Relaxed structures from a DFT study of these cases:
- C on O's site with added H near the interface of amorphous Al2O3 on amorphous In3GaZn2O8
- C on O's site near the interface of amorphous Al2O3 on amorphous In3GaZn2O8

They can include metastable forms and reference structures, such as a clean host or a free molecule. Learned potentials proposed many of the starting structures, and made any amorphous part.

A periodic cell (Al52CGa10HIn30O157Zn20, charge +7), relaxed in r2SCAN:
271
Lattice="11 0 0 0 11 0 0 0 26.1985" pbc="T T T"
O 7.605 9.409 0.262
O 0.273 9.945 0.356
In 8.269 3.357 0.515
In 2.644 3.828 0.597
O 5.655 7.137 0.624
Zn 3.508 0.379 0.678
Zn 6.886 0.128 0.806
Ga 5.851 5.261 1.03
O 9.199 5.063 1.075
In 0.039 6.004 1.097
In 3.585 7.444 1.089
In 9.41 9.023 1.137
O 6.048 3.116 1.187
O 1.409 7.62 1.208
O 3.969 5.226 1.41
Zn 0.117 2.673 1.682
O 3.26 9.709 1.695
O 3.279 2.099 1.847
O 9.318 2.186 1.924
Zn 1.365 9.538 2.022
O 1.053 4.284 2.24
O 9.685 7.384 2.424
O 5.881 0.083 2.485
O 0.855 0.918 2.538
O 8.837 10.441 2.693
In 5.323 2.088 2.817
O 6.596 5.639 2.797
Zn 8.538 5.727 2.764
O 4.114 7.321 3.161
Ga 10.305 0.29 3.389
Ga 2.331 1.633 3.416
Zn 4.265 5.217 3.373
In 4.416 9.629 3.432
O 0.179 9.533 3.615
Zn 8.961 2.777 3.722
O 7.216 2.014 3.933
O 3.629 0.572 4.205
O 9.556 4.57 4.157
Zn 2.461 7.23 4.184
Ga 10.182 7.921 4.181
In 7.321 10.778 4.248
O 4.739 3.527 4.251
In 0.717 4.591 4.325
O 0.6 6.731 4.407
O 6.137 9.048 4.4
In 6.411 6.994 4.53
O 10.102 1.468 4.805
O 1.756 2.719 4.823
O 2.747 5.381 4.751
O 8.579 7.324 5.006
O 2.964 8.94 5.001
Zn 1.244 9.773 5.194
In 6.418 2.925 5.624
O 6.824 5.051 5.684
O 8.62 10.325 5.939
Zn 4.254 0.649 6.009
O 6.252 0.673 5.969
In 3.328 3.915 5.99
In 8.919 5.178 6.087
O 10.878 8.506 6.193
O 5.212 7.041 6.318
Zn 1.147 1.756 6.481
Zn 0.672 6.776 6.612
O 0.083 4.944 6.68
O 1.226 10.869 6.723
In 9.304 1.095 6.757
O 4.623 2.477 6.765
O 8.283 3.045 6.801
In 3.872 8.432 6.818
In 8.748 8.517 6.988
Zn 5.843 5.536 7.313
O 2.089 3.142 7.546
O 4.223 10.345 7.55
O 8.9 6.542 7.629
O 2.007 7.888 7.768
Ga 0.732 9.432 7.822
In 6.383 10.941 7.903
O 10.803 1.851 8.075
O 4.113 4.865 8.085
O 6.949 8.973 8.151
O 8.159 0.908 8.639
In 0.366 3.894 8.565
O 10.07 9.18 8.642
In 3.842 2.755 8.699
In 7.821 3.019 8.879
O 6.708 4.804 8.971
O 5.227 1.172 9.306
Zn 8.355 5.904 9.302
O 1.583 10.003 9.467
Zn 0.712 0.882 9.575
O 9.476 4.234 9.637
In 3.567 10.755 9.594
Zn 2.15 7.932 9.779
O 2.521 1.592 9.96
In 4.718 5.366 10.015
In 6.597 8.588 10.134
Ga 10.088 8.342 10.297
O 4.424 9.08 10.447
O 1.244 4.061 10.522
O 8.462 7.435 10.499
O 0.497 7.243 10.626
In 8.666 0.423 10.728
O 4.372 3.416 10.751
O 3.147 6.625 10.878
O 5.911 6.707 10.946
O 6.816 10.505 10.934
O 7.654 2.394 10.971
O 10.484 1.563 11.065
Zn 5.74 1.868 11.075
Ga 2.612 3.05 11.431
O 9.932 9.82 11.364
In 9.356 3.527 11.622
In 1.415 5.769 11.808
Zn 7.605 6.619 12.094
In 4.451 7.859 12.154
O 2.17 1.663 12.62
Ga 0.363 1.47 12.706
O 2.633 4.371 12.83
O 8.325 4.984 12.774
O 6.597 8.237 12.782
Zn 6.563 10.458 12.833
O 5.14 1.245 12.932
O 8.42 0.193 13.149
O 2.85 9.768 13.234
Ga 9.721 9.856 13.191
O 10.598 3.073 13.297
O 0.199 5.84 13.631
O 9.377 8.125 13.748
O 0.041 0.061 13.828
Zn 4.096 5.086 13.791
O 3.866 7.016 13.883
In 3.334 0.701 14.032
O 5.795 4.197 14.048
O 1.203 8.487 13.969
Ga 5.881 2.376 14.176
C 2.335 9.054 14.192
Al 7.692 4.421 14.326
Al 10.866 7.373 14.404
O 7.673 2.632 14.471
Al 10.91 4.328 14.493
In 7.247 8.231 14.721
O 6.291 10.13 14.709
In 8.694 0.982 15.104
O 2.947 9.012 15.31
O 7.398 5.826 15.419
O 1.86 0.875 15.515
O 9.418 4.436 15.488
O 9.574 10.149 15.625
Al 0.252 0.003 15.66
O 5.067 1.426 15.695
Al 3.717 7.363 15.734
O 0.943 4.009 15.898
O 4.098 5.536 15.944
O 1.973 6.585 15.94
O 5.609 7.512 15.986
O 10.349 7.214 16.116
Al 5.98 10.902 16.22
O 10.488 1.788 16.291
O 3.141 3.189 16.337
Al 1.517 2.359 16.414
Al 5.799 5.686 16.394
Al 8.902 6.167 16.417
H 1.235 6.988 16.418
Al 2.491 4.893 16.457
O 7.511 0.507 16.749
O 8.146 8.044 16.732
O 0.539 9.681 16.826
Al 9.84 8.895 16.924
Al 4.664 2.694 16.983
Al 9.684 3.418 17.14
O 5.892 3.963 17.1
O 5.522 9.671 17.355
Al 6.498 8.084 17.518
O 8.922 5.085 17.821
O 3.737 7.674 17.752
O 8.135 2.782 17.85
O 6.558 6.21 18.009
O 2.898 10.355 18.123
O 1.573 1.997 18.169
Al 7.264 4.325 18.206
O 2.292 5.151 18.227
Al 7.871 1.118 18.348
Al 4.184 9.252 18.391
Al 1.272 9.594 18.392
O 4.372 1.874 18.486
O 10.631 3.329 18.72
O 9.964 8.953 18.823
Al 2.817 0.964 18.869
Al 2.662 6.802 18.856
O 1.311 7.94 18.978
O 9.419 0.727 19.117
O 6.511 0.465 19.226
Al 0.035 1.601 19.206
Al 1.039 4.386 19.241
O 6.739 8.411 19.236
O 10.97 5.739 19.384
O 0.85 10.944 19.428
Al 7.146 6.726 19.763
Al 10.64 7.447 19.814
O 7.479 4.662 19.929
Al 9.327 5.112 19.868
O 8.869 6.844 20.032
Al 5.194 1.435 20.079
Al 9.506 10.201 20.073
O 4.542 9.254 20.162
Al 6.402 9.87 20.346
O 3.399 6.629 20.439
O 3.415 0.842 20.517
O 1.875 4.156 20.815
O 0.597 1.803 20.904
O 5.884 6.279 20.913
O 5.989 2.731 21.019
O 8.041 10.095 20.994
Al 1.004 0.03 21.277
Al 4.826 7.671 21.303
O 5.606 0.247 21.441
Al 6.126 4.534 21.406
O 2.144 9.664 21.43
O 9.829 4.55 21.469
O 0.174 7.39 21.505
O 10.469 10.196 21.528
Al 3.83 10.364 21.546
Al 2.958 5.382 21.618
O 6.221 8.699 21.934
Al 1.348 2.899 22.02
O 4.357 4.46 22.207
Al 1.708 8.069 22.344
Al 6.586 1.566 22.381
Al 0.079 5.68 22.41
O 3.63 8.118 22.572
Al 7.621 9.511 22.636
O 8.246 2.201 22.703
O 1.836 6.171 22.716
O 7.216 4.76 22.846
Al 8.877 4.028 22.938
O 2.733 2.339 23.023
O 0.997 0.37 23.072
O 0.507 3.854 23.197
Al 10.562 10.026 23.313
O 3.934 10.816 23.324
Al 4.143 3.28 23.525
O 9.069 8.895 23.457
O 7.044 0.003 23.555
O 9.799 5.822 23.641
O 5.609 2.287 23.714
Al 2.523 0.731 23.8
O 0.797 8.78 23.837
O 5.045 6.348 24.105
Al 4.172 7.813 24.216
Al 8.636 1.491 24.307
Al 6.602 5.678 24.254
Al 9.298 7.336 24.347
Al 5.404 10.745 24.345
O 9.954 0.296 24.566
O 9.339 3.294 24.632
O 7.609 7.062 24.808
O 5.402 9.031 24.798
Al 0.09 3.689 24.89
O 4.036 3.321 25.304
O 2.835 7.964 25.351
O 2.176 0.426 25.465
Al 5.711 2.53 25.612
O 6.635 4.526 25.606
Al 1.059 8.349 25.605
Al 0.41 0.531 25.663
O 7.509 1.669 25.701
O 5.169 0.698 25.849
O 1.051 4.855 25.801
O 10.334 7.613 25.781
Al 6.596 8.157 25.778
O 0.42 2.278 25.964

A periodic cell (Al52CGa10HIn30O157Zn20, charge +7), relaxed in r2SCAN:
271
Lattice="11 0 0 0 11 0 0 0 26.1985" pbc="T T T"
O 7.607 9.43 0.268
O 0.269 9.968 0.346
In 8.262 3.41 0.484
In 2.638 3.837 0.593
O 5.638 7.152 0.576
Zn 3.511 0.403 0.695
Zn 6.889 0.152 0.813
Ga 5.851 5.286 1.014
O 9.191 5.118 1.051
In 0.042 6.03 1.085
In 3.581 7.463 1.066
O 6.055 3.149 1.169
O 1.413 7.642 1.176
In 9.41 9.039 1.158
O 3.965 5.245 1.389
Zn 0.089 2.68 1.686
O 3.271 9.717 1.687
O 3.285 2.114 1.86
O 9.273 2.247 1.903
Zn 1.374 9.553 1.998
O 1.049 4.298 2.211
O 5.872 0.107 2.488
O 9.713 7.412 2.451
O 0.847 0.968 2.552
O 8.856 10.461 2.704
In 5.346 2.122 2.806
O 6.619 5.665 2.758
Zn 8.566 5.746 2.775
O 4.114 7.335 3.14
Zn 4.252 5.216 3.348
Ga 10.33 0.281 3.422
Ga 2.339 1.664 3.44
In 4.434 9.631 3.425
O 0.234 9.554 3.614
Zn 8.927 2.777 3.719
O 7.193 1.99 3.979
O 3.561 0.519 4.236
O 4.723 3.54 4.221
O 9.569 4.562 4.169
Zn 2.495 7.258 4.208
Ga 10.215 7.949 4.221
In 0.725 4.604 4.286
O 6.174 9.028 4.346
In 7.33 10.775 4.284
O 0.63 6.735 4.392
In 6.411 6.97 4.515
O 2.748 5.405 4.738
O 10.07 1.483 4.795
O 1.754 2.766 4.837
O 8.605 7.294 5.018
O 3.045 8.93 5.067
Zn 1.351 9.823 5.159
O 6.796 5.015 5.622
In 6.369 2.897 5.661
O 8.669 10.275 5.915
Zn 4.28 0.603 6.014
In 3.364 4.023 6.038
O 6.267 0.6 6.073
In 8.881 5.145 6.102
O 10.895 8.509 6.135
O 5.278 7.08 6.343
Zn 1.191 1.814 6.499
Zn 0.748 6.816 6.563
In 9.293 1.088 6.735
O 4.521 2.436 6.676
O 1.199 10.903 6.684
O 8.214 3.008 6.834
O 10.977 5.077 6.783
In 3.956 8.464 6.899
In 8.63 8.454 6.97
Zn 6.091 5.657 7.366
O 2.084 3.258 7.585
O 8.315 6.467 7.619
O 4.223 10.408 7.687
O 2.034 7.93 7.775
Ga 0.663 9.436 7.751
O 10.808 1.931 7.994
O 4.237 4.867 8.005
In 6.397 10.93 8.08
O 6.936 8.942 8.268
O 10.037 8.928 8.547
In 0.329 3.938 8.574
O 8.309 0.805 8.651
In 3.897 2.779 8.658
In 7.653 2.87 8.902
O 5.663 1.671 9.137
O 6.705 4.724 9.074
Zn 8.335 5.808 9.403
O 1.265 10.132 9.408
Zn 0.621 0.978 9.497
O 9.444 4.168 9.604
In 3.271 10.663 9.587
Zn 2.314 7.725 9.733
O 2.578 1.587 9.883
In 4.825 5.314 9.983
Ga 10.259 8.3 10.233
In 6.838 8.465 10.29
O 3.89 8.907 10.341
O 1.123 3.966 10.628
O 8.685 7.297 10.634
In 8.629 0.363 10.73
O 0.635 7.205 10.664
O 6.691 10.511 10.715
O 4.317 3.414 10.798
O 3.177 6.347 10.895
O 5.901 6.757 10.892
O 10.474 1.478 11.076
Zn 5.742 2.013 11.084
O 7.699 2.333 11.055
O 9.93 9.731 11.321
Ga 2.582 3.016 11.453
In 9.457 3.428 11.56
In 1.435 5.688 11.884
In 4.389 7.773 12.037
Zn 8.774 6.686 12.46
O 2.145 1.545 12.552
Ga 0.34 1.367 12.717
O 6.23 8.606 12.669
Zn 6.372 10.552 12.7
O 8.518 4.863 12.819
O 5.117 1.225 12.922
O 2.599 4.256 12.939
O 8.344 0.041 13.005
Ga 9.681 9.724 13.121
O 10.653 2.992 13.301
O 2.786 9.854 13.289
O 0.211 5.84 13.736
O 8.988 8.12 13.732
Zn 4.116 5.062 13.76
O 3.833 7.002 13.838
O 10.893 0.006 13.885
O 5.83 4.154 13.979
O 1.214 8.472 14.027
In 3.292 0.793 14.088
Ga 5.861 2.352 14.182
C 2.329 9.097 14.204
Al 7.737 4.322 14.318
O 7.658 2.513 14.491
Al 10.866 4.254 14.485
In 6.998 8.232 14.554
O 6.469 10.29 14.785
In 8.354 0.643 15.002
Al 0.618 7.042 14.975
O 2.958 9.037 15.342
O 7.369 5.778 15.354
O 1.793 0.939 15.544
O 9.37 4.349 15.461
Al 0.143 0.168 15.705
O 4.978 1.413 15.695
Al 3.702 7.305 15.693
O 0.895 4.059 15.928
O 4.129 5.491 15.9
O 2 6.578 15.879
O 5.579 7.503 15.937
O 9.602 10.232 15.902
O 10.311 7.226 16.157
O 3.096 3.188 16.329
H 1.646 9.394 16.338
Al 5.899 10.922 16.308
Al 2.487 4.916 16.414
Al 5.809 5.643 16.358
Al 8.844 6.182 16.353
O 10.584 1.823 16.466
Al 1.45 2.42 16.493
O 8.076 8.008 16.705
O 0.775 9.677 16.724
O 7.418 0.54 16.836
Al 9.7 8.794 16.922
Al 4.604 2.695 17.009
Al 9.635 3.394 17.132
O 5.872 3.926 17.095
O 5.445 9.635 17.354
Al 6.449 8.061 17.503
O 3.724 7.654 17.726
O 8.901 5.083 17.752
O 8.103 2.784 17.884
O 6.528 6.191 17.971
Al 7.246 4.327 18.195
O 2.354 5.124 18.192
O 2.82 10.353 18.17
O 1.566 2.254 18.33
Al 7.825 1.14 18.408
Al 4.107 9.236 18.4
O 4.309 1.835 18.494
Al 1.154 9.598 18.511
O 10.114 9.054 18.748
O 10.487 3.388 18.814
Al 2.659 6.768 18.829
Al 2.712 0.982 18.93
O 1.333 7.936 18.999
O 6.461 0.444 19.246
O 9.371 0.747 19.178
Al 1.129 4.269 19.181
O 6.761 8.394 19.215
Al 10.935 1.687 19.281
O 0.862 0.088 19.389
O 0.09 5.682 19.38
Al 7.196 6.698 19.731
Al 9.42 5.029 19.774
Al 10.706 7.372 19.788
O 7.507 4.68 19.906
O 8.948 6.819 19.868
Al 5.139 1.412 20.097
O 4.532 9.238 20.149
Al 9.48 10.207 20.084
Al 6.374 9.848 20.338
O 3.417 6.619 20.417
O 3.361 0.831 20.561
O 1.924 4.116 20.796
O 5.913 6.278 20.879
O 0.529 1.837 20.966
O 5.979 2.723 20.993
O 8.022 10.063 20.982
Al 1.004 0.081 21.292
Al 4.834 7.649 21.29
Al 6.133 4.533 21.383
O 2.09 9.662 21.364
O 5.575 0.232 21.453
O 9.825 4.583 21.454
O 0.143 7.406 21.494
O 10.472 10.23 21.505
Al 2.964 5.372 21.589
Al 3.799 10.308 21.571
O 6.214 8.687 21.925
Al 1.353 2.931 22.033
O 4.366 4.462 22.193
Al 1.685 8.08 22.316
Al 6.577 1.564 22.367
Al 0.067 5.696 22.395
O 3.625 8.204 22.529
Al 7.6 9.511 22.639
O 8.236 2.215 22.683
O 1.84 6.194 22.664
O 7.208 4.774 22.828
Al 8.868 4.052 22.913
O 2.721 2.358 23.039
O 1.01 0.36 23.079
O 0.517 3.903 23.193
Al 10.557 10.042 23.304
O 3.912 10.82 23.338
O 9.066 8.916 23.441
O 7.039 0.015 23.54
Al 4.143 3.291 23.519
O 9.794 5.849 23.632
O 5.596 2.279 23.701
Al 2.522 0.754 23.819
O 0.785 8.784 23.814
O 5.043 6.406 24.002
Al 6.586 5.716 24.221
Al 4.172 7.869 24.181
Al 8.637 1.521 24.293
Al 9.294 7.359 24.343
Al 5.398 10.784 24.34
O 9.953 0.322 24.547
O 9.338 3.322 24.603
O 7.598 7.094 24.784
O 5.41 9.066 24.781
Al 0.085 3.724 24.882
O 4.038 3.341 25.296
O 2.837 7.996 25.319
O 2.17 0.466 25.483
Al 5.712 2.548 25.604
O 6.615 4.562 25.573
Al 1.056 8.368 25.587
Al 0.4 0.559 25.664
O 7.505 1.7 25.681
O 1.057 4.883 25.787
O 10.327 7.642 25.775
Al 6.598 8.189 25.768
O 5.168 0.722 25.852
O 0.399 2.307 25.956

A periodic cell (Al52CGa10HIn30O157Zn20, charge +7), relaxed in r2SCAN:
271
Lattice="11 0 0 0 11 0 0 0 26.1985" pbc="T T T"
O 7.577 9.431 0.242
O 0.243 9.966 0.356
In 8.248 3.357 0.499
In 2.632 3.861 0.591
O 5.641 7.172 0.629
Zn 3.467 0.412 0.671
Zn 6.845 0.137 0.808
Ga 5.832 5.294 1.011
O 9.174 5.064 1.071
In 0.009 6.021 1.07
In 3.563 7.49 1.081
In 9.38 9.047 1.113
O 6.029 3.126 1.177
O 1.379 7.647 1.2
O 3.95 5.272 1.387
Zn 0.102 2.692 1.678
O 3.225 9.754 1.708
O 3.249 2.131 1.839
O 9.301 2.195 1.921
Zn 1.329 9.563 2.032
O 1.01 4.322 2.24
O 9.646 7.399 2.4
O 5.875 0.111 2.498
O 0.844 0.927 2.544
Zn 8.497 5.735 2.746
O 8.82 10.429 2.716
In 5.303 2.119 2.821
O 6.56 5.696 2.804
O 4.073 7.395 3.156
Zn 4.282 5.314 3.345
Ga 10.282 0.311 3.384
Ga 2.316 1.656 3.413
In 4.401 9.68 3.435
Zn 8.944 2.817 3.708
O 0.163 9.559 3.66
O 7.195 2.052 3.939
Ga 10.12 7.968 4.13
O 3.666 0.656 4.21
O 4.753 3.619 4.201
O 9.519 4.62 4.164
Zn 2.449 7.315 4.238
In 0.679 4.675 4.314
In 7.318 10.823 4.293
O 6.106 9.11 4.448
O 0.561 6.835 4.466
In 6.423 7.058 4.559
O 2.711 5.443 4.691
O 10.066 1.501 4.779
O 1.728 2.762 4.804
O 8.572 7.408 5.04
O 2.968 9.026 5.049
Zn 1.208 9.802 5.265
In 6.432 2.995 5.625
O 6.823 5.13 5.721
In 3.299 3.944 5.873
Zn 4.334 0.721 6.011
O 6.309 0.732 6.046
O 8.628 10.364 5.981
In 8.916 5.21 6.12
O 5.19 7.109 6.324
O 10.876 8.62 6.347
Zn 1.23 1.814 6.498
O 0.107 4.996 6.638
Zn 0.592 6.858 6.625
In 9.34 1.167 6.748
O 4.606 2.587 6.671
O 8.274 3.097 6.823
O 1.264 10.928 6.78
In 3.932 8.564 6.858
In 8.736 8.587 7.074
Zn 5.812 5.608 7.338
O 2.154 3.267 7.547
O 9.047 6.607 7.638
O 4.298 10.5 7.617
O 2.037 7.995 7.774
Ga 0.67 9.51 7.91
In 6.507 0.021 8.015
O 10.875 1.98 7.998
O 4.181 4.985 8.247
O 6.925 8.993 8.271
In 0.396 3.981 8.533
O 8.382 0.892 8.663
In 3.954 2.881 8.656
O 10.012 9.253 8.803
In 7.708 2.968 8.895
O 5.757 1.789 9.048
O 6.808 4.91 8.987
Zn 8.453 5.947 9.293
Zn 0.761 1.05 9.476
O 1.395 10.176 9.532
In 3.397 10.69 9.527
O 9.524 4.259 9.596
Zn 2.286 7.663 9.634
O 2.714 1.615 9.873
In 4.981 5.344 10.136
O 4.163 8.886 10.117
In 6.571 8.652 10.293
Ga 10.142 8.356 10.404
O 8.494 7.458 10.535
O 1.268 4.001 10.578
O 0.588 7.256 10.629
O 6.75 10.751 10.734
In 8.739 0.393 10.779
O 4.488 3.429 10.828
O 3.164 6.446 10.887
O 10.552 1.534 11.019
Zn 5.848 1.906 11.03
O 7.773 2.388 11.023
O 5.997 6.707 11.241
Ga 2.763 3.155 11.467
In 9.432 3.529 11.554
O 9.842 9.631 11.74
In 1.374 5.727 11.838
In 4.207 7.869 12
Zn 7.833 6.55 12.14
O 5.92 8.925 12.407
Ga 0.52 1.604 12.591
O 2.323 1.724 12.582
H 10.906 10.393 12.7
O 8.461 4.887 12.812
Zn 6.365 10.742 12.805
O 2.709 4.446 12.885
O 5.157 1.345 12.965
O 8.301 0.185 13.197
O 10.694 3.114 13.245
Ga 8.945 9.443 13.395
O 2.997 9.854 13.42
O 0.241 10.996 13.433
O 8.21 7.805 13.632
O 0.32 5.94 13.727
Zn 4.243 5.077 13.797
O 4.276 7.069 13.932
O 5.899 4.131 13.957
In 3.406 0.925 14.16
Ga 6.01 2.35 14.256
In 6.267 8.084 14.332
Al 7.765 4.388 14.367
O 1.314 8.74 14.386
C 2.606 9.161 14.407
Al 10.885 4.365 14.467
O 7.771 2.595 14.608
O 6.183 10.12 14.73
Al 0.695 7.077 15.027
In 8.894 0.953 15.138
O 9.714 9.85 15.135
Al 0.496 10.369 15.167
O 1.705 0.733 15.391
O 9.42 4.512 15.448
O 3.29 8.964 15.432
O 7.295 5.674 15.516
O 5.169 1.397 15.767
O 0.948 3.978 15.823
O 2.081 6.503 15.83
O 4.152 5.381 15.942
Al 3.748 7.213 15.912
O 10.338 7.194 16.104
O 3.078 2.994 16.208
O 5.577 7.411 16.154
O 10.387 1.979 16.291
Al 6.083 10.835 16.279
Al 1.308 2.234 16.351
Al 2.492 4.772 16.378
Al 8.818 6.222 16.368
Al 5.805 5.577 16.527
O 7.724 0.28 16.747
O 8.184 7.975 16.826
O 0.399 9.677 16.802
Al 9.787 8.791 16.87
Al 4.584 2.628 17.02
Al 9.616 3.464 17.129
O 5.803 3.884 17.259
O 5.527 9.619 17.394
Al 6.575 8.064 17.551
O 8.087 2.741 17.819
O 8.891 5.072 17.794
O 3.688 7.59 17.775
O 1.487 1.987 18.127
O 6.552 6.148 18.095
O 2.813 10.274 18.067
O 2.288 5.068 18.157
Al 7.882 1.079 18.328
Al 7.249 4.277 18.263
Al 4.127 9.199 18.363
Al 1.141 9.555 18.385
O 4.237 1.798 18.494
O 10.551 3.343 18.763
Al 2.586 6.728 18.845
O 10.015 8.964 18.832
Al 2.679 0.871 18.871
O 1.288 7.915 18.982
O 9.405 0.707 19.138
O 6.469 0.473 19.159
Al 10.982 1.609 19.21
Al 1.046 4.322 19.208
O 6.763 8.379 19.274
O 0.019 5.709 19.395
O 0.883 10.968 19.41
Al 9.367 5.053 19.841
Al 7.166 6.688 19.792
Al 10.641 7.414 19.813
O 7.51 4.604 19.975
O 8.895 6.795 20.01
Al 5.118 1.404 20.05
O 4.511 9.214 20.131
Al 9.47 10.176 20.08
Al 6.366 9.846 20.325
O 3.376 6.581 20.413
O 3.336 0.777 20.519
O 1.883 4.113 20.791
O 0.563 1.795 20.902
O 5.881 6.25 20.921
O 5.923 2.705 20.998
O 8 10.103 20.986
Al 0.999 0.024 21.268
Al 4.804 7.638 21.273
O 5.569 0.221 21.398
Al 6.108 4.504 21.403
O 2.101 9.626 21.428
O 9.83 4.537 21.478
O 0.142 7.378 21.515
O 10.454 10.198 21.511
Al 3.792 10.308 21.536
Al 2.938 5.353 21.605
O 6.187 8.684 21.924
Al 1.333 2.886 22.011
O 4.342 4.455 22.216
Al 1.677 8.047 22.337
Al 6.545 1.548 22.351
Al 0.057 5.668 22.409
O 3.614 8.104 22.547
Al 7.582 9.504 22.625
O 8.205 2.193 22.68
O 1.82 6.154 22.699
O 7.19 4.746 22.849
Al 8.846 4.012 22.919
O 2.717 2.325 23.014
O 0.977 0.36 23.062
O 0.513 3.848 23.197
Al 10.54 10.025 23.295
O 3.91 10.797 23.31
O 9.041 8.898 23.436
O 7.008 0.001 23.534
Al 4.119 3.269 23.521
O 5.579 2.264 23.705
O 9.788 5.819 23.65
Al 2.504 0.72 23.785
O 0.768 8.774 23.832
O 5.024 6.354 24.122
Al 6.583 5.686 24.244
Al 4.151 7.821 24.2
Al 8.6 1.485 24.285
Al 9.281 7.341 24.331
Al 5.375 10.754 24.336
O 9.925 0.297 24.546
O 9.317 3.284 24.608
O 7.589 7.074 24.793
O 5.379 9.039 24.783
Al 0.067 3.69 24.878
O 4.019 3.326 25.3
O 2.816 7.988 25.341
O 2.147 0.433 25.452
Al 0.38 0.543 25.643
Al 5.686 2.525 25.607
O 6.625 4.547 25.607
Al 1.036 8.367 25.6
O 7.48 1.671 25.687
O 5.138 0.699 25.847
O 1.027 4.857 25.794
O 10.306 7.63 25.775
Al 6.576 8.17 25.761
O 0.384 2.284 25.962
